At the DFT-LDA level, Mo2WS2Se2Te2 (space group P3m1) (P3m1 order with 4% unlike pairs) (remark: doubtful: it includes the strain energy of another functional's geometry) shows a total energy with respect to the P3m1 configuration with 0% unlike-atom pairs of -1.691 meV per atom.
At the r2SCAN meta-GGA level, Mn4Co5 (space group I4/mmm) (remark: doubtful) shows an atomic volume of 12.2 Å³/atom.